Relaxed structures from a DFT study of ClF3 adsorbed on α-cristobalite SiO2(101) with 4.9 F per nm²

They can include metastable forms and reference structures, such as a clean host or a free molecule. Learned potentials proposed many of the starting structures, and made any amorphous part.

A slab (ClF11H8O56Si32), relaxed in r2SCAN+rVV10 with the first 40 atoms held:
108
Lattice="12.8567 0 0 -2.0524 12.6918 0 0 0 29" pbc="T T F"
H 7.08 2.814 5
H 3.353 5.987 5
H -0.375 9.16 5
H 8.755 12.333 5
H 1.73 0.184 5.474
H 10.859 3.357 5.474
H 7.132 6.53 5.474
H 3.405 9.703 5.474
O 5.86 1.102 6.332
O 2.133 4.275 6.332
O 11.262 7.448 6.332
O 7.535 10.621 6.332
Si 6.589 2.542 6.355
Si 2.862 5.715 6.355
Si -0.866 8.888 6.355
Si 8.264 12.061 6.355
Si 2.254 0.294 6.843
O 9.267 0.518 6.773
Si 11.383 3.467 6.843
O 5.539 3.691 6.773
Si 7.656 6.64 6.843
O 1.812 6.864 6.773
Si 3.929 9.813 6.843
O 10.941 10.037 6.773
O 0 2.816 6.898
O 9.129 5.989 6.898
O 5.402 9.162 6.898
O 1.675 12.335 6.898
Si 5.232 0.017 7.345
O 2.383 1.84 7.29
Si 1.505 3.19 7.345
O 11.512 5.013 7.29
Si 10.634 6.363 7.345
O 7.785 8.186 7.29
Si 6.907 9.536 7.345
O 4.058 11.358 7.29
O 7.806 2.577 7.414
O 4.078 5.75 7.414
O 0.351 8.923 7.414
O 9.48 12.096 7.414
Si 9.104 1.718 7.846
Si 5.375 4.892 7.842
Si 1.649 8.064 7.846
Si 10.778 11.237 7.845
O 10.408 2.673 7.865
O 6.681 5.845 7.867
O 2.953 9.019 7.865
O -0.775 12.193 7.865
O 5.268 0.647 8.832
O 1.541 3.824 8.832
O 10.666 6.991 8.834
O 6.932 10.167 8.833
O 8.904 1.126 9.331
O 5.165 4.3 9.33
O 1.451 7.468 9.332
O 10.581 10.641 9.33
Si 4.739 0.351 10.326
O 0.3 2.084 10.324
Si 1.011 3.533 10.326
O 9.428 5.241 10.321
Si 10.134 6.693 10.328
O 5.676 8.421 10.306
Si 6.394 9.87 10.326
O 1.949 11.606 10.317
O 11.018 0.615 10.843
Si 9.534 1.249 10.817
O 3.684 1.498 10.751
O 7.283 3.799 10.839
Si 5.811 4.445 10.802
O -0.044 4.671 10.76
Si 2.073 7.61 10.818
O 9.073 7.829 10.756
Si -1.654 10.777 10.817
O 5.33 10.996 10.767
O 3.546 6.952 10.869
O -0.179 10.124 10.865
O 2.216 9.16 11.247
Si 12.516 0.975 11.301
O 9.662 2.796 11.264
Si 8.786 4.139 11.308
O 5.935 5.985 11.261
Si 5.049 7.327 11.306
Si 1.325 10.496 11.303
O -1.509 12.325 11.25
O 5.963 0.4 11.372
O 2.244 3.585 11.369
O 11.36 6.749 11.375
O 7.622 9.908 11.372
O 8.591 0.417 11.813
Si 3.528 2.716 11.792
O 4.854 3.639 11.832
Si -0.204 5.892 11.806
O 1.105 6.824 11.835
Si 8.918 9.054 11.798
O 10.229 9.986 11.824
Si 5.199 12.227 11.811
F 12.529 1.545 12.766
F 8.797 4.741 12.762
F 5.074 7.909 12.764
F 1.344 11.07 12.766
F 3.333 2.163 13.245
F -0.424 5.322 13.248
F 8.705 8.488 13.243
F 4.97 11.667 13.254
F 7.324 2.312 13.487
Cl 6.253 3.501 14.192
F 5.268 4.674 14.948
F 7.232 3.541 15.469

A slab (ClF11H8O56Si32), relaxed in r2SCAN+rVV10 with the first 40 atoms held:
108
Lattice="12.8567 0 0 -2.0524 12.6918 0 0 0 29" pbc="T T F"
H 7.08 2.814 5
H 3.353 5.987 5
H -0.375 9.16 5
H 8.755 12.333 5
H 1.73 0.184 5.474
H 10.859 3.357 5.474
H 7.132 6.53 5.474
H 3.405 9.703 5.474
O 5.86 1.102 6.332
O 2.133 4.275 6.332
O 11.262 7.448 6.332
O 7.535 10.621 6.332
Si 6.589 2.542 6.355
Si 2.862 5.715 6.355
Si -0.866 8.888 6.355
Si 8.264 12.061 6.355
Si 2.254 0.294 6.843
O 9.267 0.518 6.773
Si 11.383 3.467 6.843
O 5.539 3.691 6.773
Si 7.656 6.64 6.843
O 1.812 6.864 6.773
Si 3.929 9.813 6.843
O 10.941 10.037 6.773
O 0 2.816 6.898
O 9.129 5.989 6.898
O 5.402 9.162 6.898
O 1.675 12.335 6.898
Si 5.232 0.017 7.345
O 2.383 1.84 7.29
Si 1.505 3.19 7.345
O 11.512 5.013 7.29
Si 10.634 6.363 7.345
O 7.785 8.186 7.29
Si 6.907 9.536 7.345
O 4.058 11.358 7.29
O 7.806 2.577 7.414
O 4.078 5.75 7.414
O 0.351 8.923 7.414
O 9.48 12.096 7.414
Si 9.104 1.718 7.846
Si 5.375 4.892 7.845
Si 1.649 8.064 7.845
Si 10.778 11.238 7.845
O 10.408 2.673 7.866
O 6.681 5.845 7.866
O 2.953 9.019 7.866
O -0.775 12.193 7.865
O 5.265 0.647 8.832
O 1.538 3.824 8.831
O 10.668 6.993 8.833
O 6.931 10.166 8.834
O 8.902 1.126 9.331
O 5.166 4.303 9.332
O 1.45 7.469 9.331
O 10.579 10.642 9.33
Si 4.727 0.361 10.325
O 0.275 2.093 10.316
Si 0.999 3.537 10.323
O 9.407 5.255 10.311
Si 10.126 6.703 10.323
O 5.664 8.43 10.311
Si 6.387 9.876 10.326
O 1.935 11.616 10.319
O 3.676 1.511 10.741
O -0.055 4.681 10.747
O 9.069 7.845 10.744
Si 9.524 1.256 10.819
Si 5.791 4.444 10.816
Si 2.067 7.615 10.819
Si -1.66 10.784 10.818
O 5.33 11.011 10.761
O 11.005 0.617 10.858
O 7.268 3.8 10.854
O 3.538 6.956 10.88
O -0.187 10.129 10.874
O 2.209 9.166 11.243
O -1.517 12.334 11.246
Si 12.507 0.982 11.301
O 9.656 2.807 11.254
Si 8.774 4.146 11.291
O 5.931 5.99 11.26
Si 5.043 7.331 11.31
Si 1.319 10.503 11.305
O 5.949 0.405 11.375
O 2.221 3.584 11.375
O 11.342 6.748 11.381
O 7.612 9.914 11.376
O 8.571 0.442 11.821
Si 3.514 2.721 11.796
O 4.825 3.656 11.836
Si -0.214 5.896 11.8
O 1.09 6.834 11.833
Si 8.912 9.062 11.795
O 10.219 9.998 11.826
Si 5.187 12.237 11.809
F 12.528 1.554 12.765
F 8.804 4.749 12.753
F 5.073 7.91 12.77
F 1.343 11.071 12.77
F 3.289 2.143 13.233
F -0.429 5.318 13.24
F 8.702 8.483 13.235
F 4.965 11.669 13.25
F 7.314 2.401 13.563
Cl 6.758 3.833 14.391
F 5.482 2.975 14.865
F 6.103 5.173 15.216

A slab (ClF11H8O56Si32), relaxed in r2SCAN+rVV10 with the first 40 atoms held:
108
Lattice="12.8567 0 0 -2.0524 12.6918 0 0 0 29" pbc="T T F"
H 7.08 2.814 5
H 3.353 5.987 5
H -0.375 9.16 5
H 8.755 12.333 5
H 1.73 0.184 5.474
H 10.859 3.357 5.474
H 7.132 6.53 5.474
H 3.405 9.703 5.474
O 5.86 1.102 6.332
O 2.133 4.275 6.332
O 11.262 7.448 6.332
O 7.535 10.621 6.332
Si 6.589 2.542 6.355
Si 2.862 5.715 6.355
Si -0.866 8.888 6.355
Si 8.264 12.061 6.355
Si 2.254 0.294 6.843
O 9.267 0.518 6.773
Si 11.383 3.467 6.843
O 5.539 3.691 6.773
Si 7.656 6.64 6.843
O 1.812 6.864 6.773
Si 3.929 9.813 6.843
O 10.941 10.037 6.773
O 0 2.816 6.898
O 9.129 5.989 6.898
O 5.402 9.162 6.898
O 1.675 12.335 6.898
Si 5.232 0.017 7.345
O 2.383 1.84 7.29
Si 1.505 3.19 7.345
O 11.512 5.013 7.29
Si 10.634 6.363 7.345
O 7.785 8.186 7.29
Si 6.907 9.536 7.345
O 4.058 11.358 7.29
O 7.806 2.577 7.414
O 4.078 5.75 7.414
O 0.351 8.923 7.414
O 9.48 12.096 7.414
Si 9.104 1.718 7.846
Si 5.376 4.892 7.845
Si 1.649 8.064 7.845
Si 10.777 11.238 7.845
O 10.408 2.673 7.866
O 6.68 5.847 7.866
O 2.953 9.02 7.866
O -0.774 12.191 7.866
O 5.267 0.645 8.834
O 1.531 3.821 8.834
O 10.668 6.993 8.832
O 6.941 10.17 8.831
O 8.905 1.122 9.331
O 5.177 4.295 9.33
O 1.447 7.472 9.33
O 10.568 10.649 9.332
Si 4.729 0.352 10.325
O 0.269 2.079 10.308
Si 0.989 3.526 10.325
O 9.397 5.267 10.321
Si 10.136 6.705 10.327
O 5.689 8.435 10.32
Si 6.408 9.881 10.325
O 1.961 11.595 10.316
O 3.67 1.491 10.749
O 9.084 7.853 10.749
Si 9.525 1.267 10.818
Si 5.798 4.435 10.817
O -0.072 4.656 10.764
O 3.558 6.962 10.847
Si 2.075 7.596 10.816
O -0.182 10.145 10.846
Si -1.659 10.788 10.814
O 5.353 11.023 10.752
O 10.997 0.608 10.874
O 7.272 3.781 10.868
O 9.667 2.818 11.242
O 5.942 5.984 11.248
Si 12.502 0.981 11.306
Si 8.777 4.154 11.304
Si 5.057 7.325 11.3
O 2.203 9.147 11.257
Si 1.323 10.486 11.293
O -1.52 12.333 11.262
O 5.947 0.401 11.38
O 2.215 3.564 11.374
O 11.361 6.749 11.372
O 7.634 9.932 11.372
O 8.552 0.485 11.833
Si 3.514 2.712 11.796
O 4.822 3.646 11.825
Si -0.209 5.886 11.809
O 1.13 6.772 11.816
Si 8.924 9.067 11.798
O 10.236 9.998 11.838
Si 5.194 12.24 11.802
F 12.528 1.563 12.766
F 8.797 4.721 12.77
F 5.069 7.895 12.764
F 1.344 11.087 12.756
F 3.303 2.138 13.238
F 8.694 8.495 13.238
F 4.978 11.666 13.243
F -0.433 5.323 13.252
F -0.101 8.706 13.498
Cl -0.664 10.071 14.427
F 10.94 9.159 14.861
F -1.325 11.337 15.353

A slab (ClF11H8O56Si32), relaxed in r2SCAN+rVV10 with the first 40 atoms held:
108
Lattice="12.8567 0 0 -2.0524 12.6918 0 0 0 29" pbc="T T F"
H 7.08 2.814 5
H 3.353 5.987 5
H -0.375 9.16 5
H 8.755 12.333 5
H 1.73 0.184 5.474
H 10.859 3.357 5.474
H 7.132 6.53 5.474
H 3.405 9.703 5.474
O 5.86 1.102 6.332
O 2.133 4.275 6.332
O 11.262 7.448 6.332
O 7.535 10.621 6.332
Si 6.589 2.542 6.355
Si 2.862 5.715 6.355
Si -0.866 8.888 6.355
Si 8.264 12.061 6.355
Si 2.254 0.294 6.843
O 9.267 0.518 6.773
Si 11.383 3.467 6.843
O 5.539 3.691 6.773
Si 7.656 6.64 6.843
O 1.812 6.864 6.773
Si 3.929 9.813 6.843
O 10.941 10.037 6.773
O 0 2.816 6.898
O 9.129 5.989 6.898
O 5.402 9.162 6.898
O 1.675 12.335 6.898
Si 5.232 0.017 7.345
O 2.383 1.84 7.29
Si 1.505 3.19 7.345
O 11.512 5.013 7.29
Si 10.634 6.363 7.345
O 7.785 8.186 7.29
Si 6.907 9.536 7.345
O 4.058 11.358 7.29
O 7.806 2.577 7.414
O 4.078 5.75 7.414
O 0.351 8.923 7.414
O 9.48 12.096 7.414
Si 9.104 1.718 7.845
Si 5.376 4.892 7.845
Si 1.65 8.065 7.844
Si 10.778 11.238 7.845
O 10.407 2.674 7.866
O 6.68 5.846 7.865
O 2.953 9.02 7.865
O -0.775 12.192 7.865
O 5.257 0.65 8.833
O 1.536 3.823 8.83
O 10.67 6.988 8.837
O 6.934 10.158 8.836
O 8.905 1.122 9.33
O 5.174 4.298 9.33
O 1.448 7.471 9.329
O 10.577 10.643 9.33
Si 4.701 0.369 10.322
O 0.218 2.104 10.289
Si 0.973 3.532 10.312
O 9.356 5.278 10.303
Si 10.102 6.71 10.321
O 5.643 8.444 10.331
Si 6.381 9.881 10.327
O 1.91 11.623 10.305
O 3.651 1.515 10.748
O -0.068 4.695 10.727
O 9.067 7.875 10.731
O 5.338 11.042 10.734
Si 9.508 1.276 10.823
Si 5.78 4.442 10.823
Si 2.061 7.626 10.818
Si -1.67 10.797 10.82
O 10.976 0.611 10.904
O 7.253 3.784 10.887
O 3.526 6.961 10.887
O -0.201 10.135 10.891
O 9.657 2.831 11.233
O 5.922 5.993 11.248
O 2.204 9.179 11.235
O -1.527 12.352 11.234
Si 12.488 0.994 11.299
Si 8.759 4.163 11.301
Si 5.031 7.329 11.321
Si 1.309 10.512 11.303
O 5.915 0.4 11.384
O 2.175 3.555 11.381
O 11.305 6.729 11.4
O 7.597 9.926 11.386
O 8.519 0.506 11.832
Si 3.491 2.731 11.804
O 4.805 3.65 11.822
Si -0.225 5.905 11.779
O 1.059 6.865 11.822
Si 8.903 9.079 11.796
O 10.203 10.024 11.832
Si 5.17 12.248 11.796
F 12.549 1.583 12.756
F 8.807 4.737 12.764
F 5.066 7.901 12.784
F 1.349 11.085 12.766
F 3.277 2.146 13.244
F -0.388 5.309 13.231
F 8.701 8.487 13.232
F 4.966 11.661 13.233
F 2.973 5.116 13.684
Cl 1.788 4.48 14.803
F 3.022 3.941 15.686
F 0.729 3.82 15.958
